[r²SCAN] orthorhombic NiPd₂Sb₂ (space group Ibam): unscreened Drude plasma frequency ħω_p = 4.50 eV, minimum unscreened ħω_p over polarizations = 4.06 eV, lowest plasmon excitation energy = 16.31 eV, localised surface plasmon Q factor (−ε1/ε2) for 633 nm light = 0.26, percentage of solar radiation absorbed by an opaque slab = 37 %, daylight transmittance of a 10 nm film = 21 %
[r²SCAN] La4Ag3In (space group R-3m): unscreened Drude plasma frequency ħω_p = 3.24 eV, lowest plasmon excitation energy = 10.92 eV, localised surface plasmon Q factor (−ε1/ε2) for 633 nm light = 0.14, percentage of solar radiation absorbed by an opaque slab = 42 %, daylight transmittance of a 10 nm film = 29 %, energy width ΔE of the hyperbolic window = 0.00 eV
[r²SCAN] Mg4Co7Sb6 (space group Im-3m): unscreened Drude plasma frequency ħω_p = 1.65 eV, lowest plasmon excitation energy = 17.37 eV, percentage of solar radiation absorbed by an opaque slab = 47 %, daylight transmittance of a 10 nm film = 24 %, interband ε2 averaged over 800–2500 nm = 30
[r²SCAN] trigonal AuRh₂Sr₆ (space group P3̄1m): unscreened Drude plasma frequency ħω_p = 2.20 eV, lowest plasmon excitation energy = 9.15 eV, localised surface plasmon Q factor (−ε1/ε2) for 633 nm light = 0.37, percentage of solar radiation absorbed by an opaque slab = 46 %, daylight transmittance of a 10 nm film = 44 %, energy width ΔE of the hyperbolic window = 0.00 eV
[r²SCAN] rhombohedral ordered ScSe₀.₅S₀.₅ (space group R3̄m): unscreened Drude plasma frequency ħω_p = 3.87 eV, minimum unscreened ħω_p over polarizations = 2.53 eV, lowest plasmon excitation energy = 2.65 eV, width of the transparent region above the plasmon frequency = 0.00 eV, localised surface plasmon Q factor (−ε1/ε2) for 633 nm light = 0.89, percentage of solar radiation absorbed by an opaque slab = 43 %
[r²SCAN] orthorhombic PtRu₅Zr₆ (space group Immm): unscreened Drude plasma frequency ħω_p = 3.88 eV, lowest plasmon excitation energy = 11.68 eV, percentage of solar radiation absorbed by an opaque slab = 43 %, daylight transmittance of a 10 nm film = 27 %, energy width ΔE of the hyperbolic window = 0.00 eV, interband ε2 averaged over 800–2500 nm = 37
[r²SCAN] hexagonal Ga₃Te₃Y₁₀ (space group P6̄2m): unscreened Drude plasma frequency ħω_p = 1.65 eV, minimum unscreened ħω_p over polarizations = 1.55 eV, lowest plasmon excitation energy = 13.33 eV, percentage of solar radiation absorbed by an opaque slab = 49 %, daylight transmittance of a 10 nm film = 30 %, energy width ΔE of the hyperbolic window = 0.00 eV
[r²SCAN] cubic CoIr₇ (space group Fm3̄m): unscreened Drude plasma frequency ħω_p = 8.38 eV, localised surface plasmon Q factor (−ε1/ε2) for 633 nm light = 0.59, percentage of solar radiation absorbed by an opaque slab = 22 %, daylight transmittance of a 10 nm film = 10 %, interband ε2 averaged over 800–2500 nm = 66